Computed values

transition-state theory on ωB97M-V//r2SCAN+rVV10 run on non-crystalline HfO2 with 6.7 surface OH groups per square nanometer, reaction Hf(NMe2)4 → HfC8H24N4(H)* (in which the surface's O-H bond parts, with what it took from the surface in brackets; Hf(NMe2)4 = tetrakis(dimethylamido)hafnium) at a full inhibitor layer of phenylphosphonic acid (bound by PhPO3H2 + OH* → PC6H5O3* + H* + H2O; 3.3 per nm²), A = 1.19 nm², P = 10 Pa (remark: not checked against measurements; one patch of a glass that a learned potential made; with estimated vibrations) finished: log10 k_fwd (k_fwd in s⁻¹, adsorbed reactant) at 250 °C = -2.3
transition-state theory on HSE06-D3(BJ)//r2SCAN+rVV10 run on amorphous Ta2O5 with 4.7 OH per nm², carrying the product of O-H* + Mo(NtBu)2(NMe2)2 → O-Mo(NtBu)2(NMe2)* + HNMe2, reaction Mo(NtBu)2(NMe2)* + H2 → MoH(NtBu)(NHtBu)(NMe2)*, 1.27 nm² cell, gas at 10 Pa (remark: not checked against measurements; one patch of a glass that a learned potential made; the reference surface relaxed to a lower form; the slab has a lower form; with estimated vibrations) finished: log10 k_fwd (k_fwd in s⁻¹, adsorbed reactant) at 250 °C = -3.9
transition-state theory on HSE06-D3(BJ)//r2SCAN+rVV10 run on H/Ge(100)-(2×1) at one H per dimer atom, reaction MoOCl4 → MoOCl3* + Cl*, A = 1.28 nm², P = 10 Pa (remark: r2SCAN+rVV10 missed its lab check on sticking probabilities; an electron probably moves on adsorption; its electronic state is in doubt; the saddle may be that of another motion; with estimated vibrations) finished: log10 k_fwd (k_fwd in s⁻¹, adsorbed reactant) at 250 °C = 5.0
transition-state theory on HSE06-D3(BJ)//r2SCAN+rVV10 run on (2×1)-reconstructed Si(100) with each dimer capped by one NH2 and one H (NH2 groups all on the same side of the row), reaction Si-H* + Hf(MeCp)2Me(OMe) → Si-Hf(MeCp)2(OMe)* + CH4 (Hf(MeCp)2Me(OMe) = methoxo(methyl)bis(methylcyclopentadienyl)hafnium), A = 1.18 nm², P = 10 Pa (remark: r2SCAN+rVV10 missed its lab check on sticking probabilities; crowded by its periodic images; with estimated vibrations) finished: log10 k_fwd (k_fwd in s⁻¹, adsorbed reactant) at 250 °C = -1.6
transition-state theory on optB88-vdW//r2SCAN+rVV10 run on bare Cu(111) surface, reaction [C4H2S]H* + RuO4 → [C4H2S]ORuO2(OH)* at a full inhibitor layer of thiophene (bound by thiophene → C4H3S* + ½ H2; 4.7 per nm²), A = 1.48 nm², P = 10 Pa (remark: not checked against measurements; the adsorbed precursor is ionized, so this holds only at about one per cell; with estimated vibrations) finished: log10 k_fwd (k_fwd in s⁻¹, adsorbed reactant) at 250 °C = 5.4
transition-state theory on optB88-vdW//r2SCAN+rVV10 run on bare NiSi(010), in the setting Pnma, whose b is the shortest axis, reaction Ru(EtCp)2 → Ru(EtCp)* + EtCp* (Ru(EtCp)2 = bis(ethylcyclopentadienyl)ruthenium) at a full inhibitor layer of butanethiol (bound by BuSH → C4H9S* + H*; 4.4 per nm²), less one molecule per cell,, 1.13 nm² cell, gas at 10 Pa (remark: not checked against measurements; from a constrained structure, not a true saddle; the reference layer relaxed to a lower form; the slab has a lower form; with estimated vibrations) finished: log10 k_fwd (k_fwd in s⁻¹, adsorbed reactant) at 250 °C = -28.4
transition-state theory on rev-vdW-DF2//r2SCAN+rVV10 run on bare Ru(0001) surface, reaction CoCp2 → Co(C5H5)* + C5H5* (CoCp2 = bis(cyclopentadienyl)cobalt) at a full inhibitor layer of butanethiol (bound by BuSH → C4H9S* + ½ H2; 5.7 per nm²), less one molecule per cell,, A = 1.57 nm², P = 10 Pa (remark: not checked against measurements; an upper limit; from a constrained structure, not a true saddle; the true top may be higher; with estimated vibrations) finished: log10 k_fwd (k_fwd in s⁻¹, adsorbed reactant) at 250 °C = -5.3
transition-state theory on optB88-vdW//r2SCAN+rVV10 run on bare Mo(110) surface, reaction MoO2Cl2 → MoO2Cl2* (between the inhibitors) at a full inhibitor layer of hexanethiol (bound by HexSH → C6H13S* + ½ H2; 5.9 per nm²), less one molecule per cell,, A = 1.54 nm², P = 10 Pa (remark: not checked against measurements; from a constrained structure, not a true saddle; the adsorbed precursor is ionized, so this holds only at about one per cell; the inhibitors move aside, over an unknown barrier; the reference layer relaxed to a lower form; the top may be a constrained point on the way into the layer; with estimated vibrations) finished: log10 k_fwd (k_fwd in s⁻¹, adsorbed reactant) at 400 °C = 7.0
transition-state theory on optB88-vdW//r2SCAN+rVV10 run on amorphous MoO3 with 4.1 OH per nm² (a model of molybdenum's native oxide), reaction O-H* + RuCp2 → O-Ru(C5H5)* + CpH (RuCp2 = bis(cyclopentadienyl)ruthenium), 1.46 nm² cell, gas at 10 Pa (remark: r2SCAN+rVV10 missed its lab check on sticking probabilities; a structure isn't fully relaxed; an electron probably moves on adsorption; an upper limit; from a constrained structure, not a true saddle; its electronic state is in doubt; one patch of a glass that a learned potential made; the adsorbed molecule is an ion; with estimated vibrations) finished: log10 k_fwd (k_fwd in s⁻¹, adsorbed reactant) at 250 °C = -6.9
transition-state theory on rev-vdW-DF2//r2SCAN+rVV10 run on TiN(111) with θ(O) = 1 at the next N sites and θ(H) = 1/3 on top of the O, reaction O-[C6H11]* + Ru(EtCp)2 → O-Ru(EtCp)* + [C6H11]EtCp (Ru(EtCp)2 = bis(ethylcyclopentadienyl)ruthenium) at a full inhibitor layer of 3-hexyne (bound by hexyne + H* → C6H11*; 3.1 per nm²), less one molecule per cell,, A = 1.62 nm², P = 10 Pa (remark: not checked against measurements; a surface atom is drawn up, over an unknown barrier; from a constrained structure, not a true saddle; other bonds change too; with estimated vibrations) finished: log10 k_fwd (k_fwd in s⁻¹, adsorbed reactant) at 250 °C = -38.5
transition-state theory on ωB97M-V//r2SCAN+rVV10 run on amorphous Si3N4 with surface densities of 4.3 NH2 and 4.3 NH per nm², reaction N-H* + Hf(NMe2)4 → N-Hf(NMe2)3* + HNMe2 (Hf(NMe2)4 = tetrakis(dimethylamido)hafnium) at a full inhibitor layer of (3-aminopropyl)triethoxysilane (bound by APTES → SiC9H22NO3* + H*; 1.7 per nm²), A = 1.16 nm², P = 10 Pa (remark: not checked against measurements; an unconfirmed saddle; its edge-sharing tetrahedra may be unusually reactive; one patch of a glass that a learned potential made; the reference layer relaxed to a lower form; the slab has a lower form; with estimated vibrations) finished: log10 k_fwd (k_fwd in s⁻¹, adsorbed reactant) at 250 °C = 4.4
transition-state theory on HSE06-D3(BJ)//r2SCAN+rVV10 run on non-crystalline SiO2 with 4.1 surface OH groups per square nanometer, reaction Si(OH)(OtBu)3 → C12H27O4Si* + H* (by O-H scission, and then H2O leaves to the gas; Si(OH)(OtBu)3 = tris(tert-butoxy)(hydroxy)silane) at a full inhibitor layer of (dimethylamino)trimethylsilane (bound by SiMe3(NMe2) + H* → SiC3H9* + C2H7N; 2.8 per nm²), A = 1.45 nm², P = 10 Pa (remark: not checked against measurements; a higher saddle may lie on the way; an unconfirmed saddle; one patch of a glass that a learned potential made; the slab has a lower form; with estimated vibrations) finished: log10 k_fwd (k_fwd in s⁻¹, adsorbed reactant) at 250 °C = -16.5
transition-state theory on rev-vdW-DF2//r2SCAN+rVV10 run on hydroxylated monoclinic ZrO2(-111) with 4.5 bridging OH nm⁻², reaction O-H* + MoO2Cl2 → O-MoO2Cl* + HCl at a full inhibitor layer of (dimethylamino)trimethylsilane (bound by SiMe3(NMe2) + H* → SiC3H9* + C2H7N; 3.0 per nm²), A = 1.33 nm², P = 10 Pa (remark: not checked against measurements; from a constrained structure, not a true saddle; the top may be a constrained point on the way into the layer; with estimated vibrations) finished: log10 k_fwd (k_fwd in s⁻¹, adsorbed reactant) at 400 °C = 1.2
transition-state theory on optB88-vdW//r2SCAN+rVV10 run on tungsten (110) surface with an ordered (2×1) oxygen adlayer in three-fold hollows at half-monolayer coverage, reaction Hf(NMe2)4 → Hf(NMe2)3* + NMe2* (Hf(NMe2)4 = tetrakis(dimethylamido)hafnium) at a full inhibitor layer of aniline (bound by aniline → C6H6N* + ½ H2; 3.5 per nm²), A = 1.70 nm², P = 10 Pa (remark: not checked against measurements; from a constrained structure, not a true saddle; the inhibitors move aside, over an unknown barrier; with estimated vibrations) finished: log10 k_fwd (k_fwd in s⁻¹, adsorbed reactant) at 250 °C = -16.1
transition-state theory on rev-vdW-DF2//r2SCAN+rVV10 run on bare TaN(100), cubic phase, distorted, reaction [C5H4N]* + MoCl5 → Cl* + [C5H4N]MoCl4* at a full inhibitor layer of pyridine (bound by pyridine → C5H4N* + ½ H2; 5.2 per nm²), A = 1.54 nm², P = 10 Pa (remark: not checked against measurements; a structure isn't fully relaxed; each molecule is taken to wait as the bound ion; from a constrained structure, not a true saddle; the adsorbed precursor is ionized, so this holds only at about one per cell; the ideal slab's distortion is peculiar to this cell; the reference layer relaxed to a lower form; with estimated vibrations) finished: log10 k_fwd (k_fwd in s⁻¹, adsorbed reactant) at 400 °C = -29.8
transition-state theory on rev-vdW-DF2//r2SCAN+rVV10 run on bare Rh(111), reaction SiMe3(NMe2) → SiMe3* + NMe2* (SiMe3(NMe2) = (dimethylamino)trimethylsilane), 0.99 nm² cell, gas at 10 Pa (remark: this method missed its lab check on sticking probabilities; from a constrained structure, not a true saddle; its electronic state is in doubt; r2SCAN+rVV10's magnetism here may be an artefact; with estimated vibrations) finished: log10 k_fwd (k_fwd in s⁻¹, adsorbed reactant) at 250 °C = 10.4